Simulation summary

ωB97M-V//ωB97X-D3(BJ) gives gaseous GeCl3(OSiH3) (name: trichloro(siloxy)germane) a Cl 3p character of the excess-electron orbital in the relaxed anion of 48 %, a Ge 4s character of the excess-electron orbital in the relaxed anion of 30 %, a Ge 4p character of the excess-electron orbital in the relaxed anion of 14 % and a r_rms (added-electron orbital, anion at its optimized geometry) of 2.2 Å.

ωB97M-V//ωB97X-D3(BJ) predicts that gaseous Si(CF3)Cl3 (name: trichloro(trifluoromethyl)silane) has a Cl 3p character of the excess-electron orbital in the relaxed anion of 38 %, a Si 3p character of the excess-electron orbital in the relaxed anion of 28 %, a Si 3s character of the excess-electron orbital in the relaxed anion of 27 %, a residual weight of the relaxed anion's extra-electron orbital after projecting out the occupied free-atom shells of 5 % and a r_rms (added-electron orbital, anion at its optimized geometry) of 2.0 Å.

ωB97M-V//ωB97X-D3(BJ) gives gaseous GeCl3(NEtMe) (name: trichloro(ethylmethylamino)germane) a Cl 3p character of the excess-electron orbital in the relaxed anion of 44 %, a Ge 4s character of the excess-electron orbital in the relaxed anion of 28 %, a Ge 4p character of the excess-electron orbital in the relaxed anion of 17 % and a r_rms (added-electron orbital, anion at its optimized geometry) of 2.2 Å.

ωB97M-V//ωB97X-D3(BJ) predicts that gaseous C2HCl3 (name: trichloroethylene) has a Cl 3p character of the excess-electron orbital in the relaxed anion of 49 %, a C 2p character of the excess-electron orbital in the relaxed anion of 30 %, a C 2s character of the excess-electron orbital in the relaxed anion of 14 % and a r_rms (added-electron orbital, anion at its optimized geometry) of 2.0 Å.

ωB97M-V//ωB97X-D3(BJ) gives gaseous (SiCl3)2O (name: hexachlorodisiloxane) a Cl 3p character of the excess-electron orbital in the relaxed anion of 39 %, a Si 3s character of the excess-electron orbital in the relaxed anion of 29 %, a Si 3p character of the excess-electron orbital in the relaxed anion of 24 % and a r_rms (added-electron orbital, anion at its optimized geometry) of 2.1 Å.

ωB97M-V//ωB97X-D3(BJ) gives gaseous SnCl3(NHMe) (name: trichloro(methylamido)tin) a Cl 3p character of the excess-electron orbital in the relaxed anion of 40 %, a Sn 5s character of the excess-electron orbital in the relaxed anion of 31 %, a Sn 5p character of the excess-electron orbital in the relaxed anion of 20 % and a r_rms (added-electron orbital, anion at its optimized geometry) of 2.2 Å.

ωB97M-V//ωB97X-D3(BJ) predicts that gaseous SeOCl (name: chlorooxoselenium) (remark: a ground state's spin is unsure) has a Cl 3p character of the excess-electron orbital in the relaxed anion of 74 %, a Se 4p character of the excess-electron orbital in the relaxed anion of 20 %, an O 2p character of the excess-electron orbital in the relaxed anion of 5 % and a r_rms (added-electron orbital, anion at its optimized geometry) of 1.9 Å.

ωB97M-V//ωB97X-D3(BJ) predicts that gaseous SiEtCl3 (name: trichloro(ethyl)silane) has a Cl 3p character of the excess-electron orbital in the relaxed anion of 35 %, a Si 3p character of the excess-electron orbital in the relaxed anion of 30 %, a Si 3s character of the excess-electron orbital in the relaxed anion of 25 %, a residual weight of the relaxed anion's extra-electron orbital after projecting out the occupied free-atom shells of 5 % and a r_rms (added-electron orbital, anion at its optimized geometry) of 2.1 Å.

ωB97M-V//ωB97X-D3(BJ) gives gaseous GeCl3(OMe) (name: trichloro(methoxy)germane) a Cl 3p character of the excess-electron orbital in the relaxed anion of 47 %, a Ge 4s character of the excess-electron orbital in the relaxed anion of 30 %, a Ge 4p character of the excess-electron orbital in the relaxed anion of 14 % and a r_rms (added-electron orbital, anion at its optimized geometry) of 2.2 Å.

ωB97M-V//ωB97X-D3(BJ) gives gaseous SnCl4 (name: tin tetrachloride) a Cl 3p character of the excess-electron orbital in the relaxed anion of 49 %, a Sn 5s character of the excess-electron orbital in the relaxed anion of 35 %, a Sn 5p character of the excess-electron orbital in the relaxed anion of 11 % and a r_rms (added-electron orbital, anion at its optimized geometry) of 2.3 Å.

ωB97M-V//ωB97X-D3(BJ) gives gaseous ICl3 (name: iodine trichloride) a Cl 3p character of the excess-electron orbital in the relaxed anion of 51 %, an I 5p character of the excess-electron orbital in the relaxed anion of 46 % and a r_rms (added-electron orbital, anion at its optimized geometry) of 2.1 Å.

ωB97M-V//ωB97X-D3(BJ) gives gaseous GeCl3(OSiMe3) (name: trichloro(trimethylsiloxy)germane) a Cl 3p character of the excess-electron orbital in the relaxed anion of 47 %, a Ge 4s character of the excess-electron orbital in the relaxed anion of 30 %, a Ge 4p character of the excess-electron orbital in the relaxed anion of 14 % and a r_rms (added-electron orbital, anion at its optimized geometry) of 2.2 Å.